Computed values

KRbLa2O4 (space group P-6m2) by HSE06 -> calculated min. direct gap 5.171 eV